Calculated properties

*HfNCl3 → *HfNCl2 + *Cl on the Hf/N-terminated HfN(100) facet; rev-vdW-DF2 (remark: the program warned about an electronic state); length of the breaking Hf-Cl bond in the transition state: 4.16 Å; imaginary frequency of the transition state (magnitude, rigid slab): 21 1/cm; net QTAIM charge on the adsorbate in the transition state: -1.57 e; change in forward activation energy on including zero-point energy: -0.01 eV